compound & symmetry & case & theory & remark & result \\
\hline
TiW7 & Im-3m & Ti 2p3/2 core level & HSE06 & - & E$_{B}$ referred to the Fermi level 453.25 eV \\
CsMnGa$_{2}$(PO$_{4}$)$_{3}$·2H$_{2}$O & C2/c & 300 K & r2SCAN+U & - & frequency below which phonons contribute 50% of κ$_{L}$ 42 cm-1; frequency below which phonons contribute 90% of κ$_{L}$ 197 cm-1 \\
AgZn$_{3}$GaS$_{5}$ & P1 & electrons & HSE06 + spin-orbit coupling & - & S at carrier concentration 1e+18 cm⁻³ and T = 600 K -381 uV/K; S at carrier concentration 1e+19 cm⁻³ and T = 600 K -193 uV/K; S at carrier concentration 1e+20 cm⁻³ and T = 600 K -61 uV/K \\
Ag$_{2}$ZnSnTe$_{3}$S & Cm & holes & r2SCAN + spin-orbit coupling & The undoped crystal's own electrons and holes change the coefficient by 10 μV/K or more up to 10¹⁹ per cm³ at 300 K, up to 10²⁰ at 600 K and up to 10²⁰ at 900 K, and the second set's often at heavier doping and lower temperature too. Those values, of which some even have their sign reversed, hang on the gap, and on giving electrons and holes the same relaxation time. r2SCAN usually makes a gap too narrow. HSE06 gives these bands a gap of 0.39 eV & maximum S²σ/τ at 300 K 13 ×10¹⁰ W/(m K² s); maximum S²σ/τ at 600 K 33 ×10¹⁰ W/(m K² s); maximum S²σ/τ at 900 K 47 ×10¹⁰ W/(m K² s) \\
AlOCl & Pmmn & 600 K & r2SCAN+rVV10 & - & single-grain lattice thermal conductivity κ$_{l}$ (a axis, 100 nm grain) 9.0 W/(m K); b-axis κ$_{ph}$ within one 100 nm crystallite 8.3 W/(m K); lattice thermal conductivity along the c axis within a single 100 nm grain 0.87 W/(m K) \\
CuScHfS$_{4}$ & Imma & - & r2SCAN + spin-orbit coupling & The undoped crystal's own electrons and holes change the coefficient by 10 μV/K or more up to 10¹⁸ per cm³ at 300 K, up to 10¹⁹ at 600 K and up to 10²⁰ at 900 K, and the second set's often at heavier doping and lower temperature too. Those values, of which some even have their sign reversed, hang on the gap, and on giving electrons and holes the same relaxation time. r2SCAN usually makes a gap too narrow. HSE06 gives these bands a gap of 0.89 eV & undoped electrical conductivity over relaxation time at 300 K 0.034 ×10¹⁸ per Ω m s; undoped electrical conductivity over relaxation time at 600 K 0.56 ×10¹⁸ per Ω m s; undoped electrical conductivity over relaxation time at 900 K 1.8 ×10¹⁸ per Ω m s \\
α-Sr2VO4 & I4/mmm & - & r2SCAN+U & - & axial strain ε$_{a}$ (%) at a volume strain of 1% 0.35; Δc/c (%) per 1% ΔV/V 0.29 \\
Sm$_{2}$O$_{2}$Se & P$\bar{3}$m1 & holes & r2SCAN + spin-orbit coupling & - & S at carrier concentration 1e+18 cm⁻³ and T = 300 K 484 uV/K; S at carrier concentration 1e+19 cm⁻³ and T = 300 K 290 uV/K; S at carrier concentration 1e+20 cm⁻³ and T = 300 K 125 uV/K; S at carrier concentration 1e+21 cm⁻³ and T = 300 K 37 uV/K \\
CdSO₄ (cadmium sulfate) & Cmcm & - & r²SCAN & - & O rms displacement ⟨u²⟩^(1/2) per Cartesian component at 0 K 6.4 pm; O rms displacement ⟨u²⟩^(1/2) per Cartesian component at 300 K 12.1 pm; S rms displacement ⟨u²⟩^(1/2) per Cartesian component at 0 K 4.3 pm; S rms displacement ⟨u²⟩^(1/2) per Cartesian component at 300 K 8.7 pm; Cd rms displacement ⟨u²⟩^(1/2) per Cartesian component at 0 K 4.2 pm; Cd rms displacement ⟨u²⟩^(1/2) per Cartesian component at 300 K 10.7 pm \\
GdLu$_{3}$S$_{6}$ & P2$_{1}$/m & - & r²SCAN & - & isochoric specific heat capacity (298 K) 0.263 J g⁻¹ K⁻¹ \\
SrAu$_{2}$GeSe$_{4}$ & I222 & - & r2SCAN and r2SCAN+rVV10 & signs depend on the cell's orientation & linear electrooptic coefficient r41 (ionic term) 3.00 pm/V; linear electrooptic coefficient r63 (ionic term) 0.07 pm/V; linear electrooptic coefficient r52 (ionic term) 0.29 pm/V \\
SrAlIO6 & P-31c & - & r²SCAN & - & u$_{rms}$ of Sr along c at 298 K 0.072 Å; root-mean-square displacement of strontium perpendicular to the c axis at 298 K 0.090 Å; u$_{rms}$ of Al along c at 298 K 0.083 Å; root-mean-square displacement of aluminum perpendicular to the c axis at 298 K 0.065 Å; u$_{rms}$ of I along c at 298 K 0.069 Å; root-mean-square displacement of iodine perpendicular to the c axis at 298 K 0.056 Å \\
SrWON$_{2}$ & Pca2$_{1}$ & - & r²SCAN & - & high-frequency edge of the phonon DOS 1046 cm-1; average phonon wavenumber 356 cm-1; equivalent Debye temperature for the first phonon frequency moment 683 K; largest gap in the phonon spectrum 12 cm-1; vibrational energy at 0 K 66.2 meV/atom; isochoric specific heat capacity (298 K) 0.303 J g⁻¹ K⁻¹ \\
purple plague (AuAl2) & Fm-3m & - & r²SCAN & - & temperature coefficient of resistivity at 300 K 0.39 % per K; specific electrical resistance at 77 K 0.74 micro-ohm cm; 8 nm wire resistivity at 300 K along the best of three axes 16 micro-ohm cm; current-weighted average electron MFP ⟨ℓ⟩ at 300 K 18 nm; Drude relaxation time at 300 K 14 fs; electronic contribution to the thermal conductivity at 300 K (Wiedemann–Franz law) 120 W/(m K) \\
pyrite-type PbO$_{2}$ & - & - & r²SCAN & - & square root of the per-axis mean-square displacement (MSD) of Pb at 298 K 0.072 Å; square root of the per-axis mean-square displacement (MSD) of O at 298 K 0.099 Å \\
Y4Te2SeS4 & C2/m & - & r2SCAN and r2SCAN+rVV10 & - & ε$_{s}$ 15.6 \\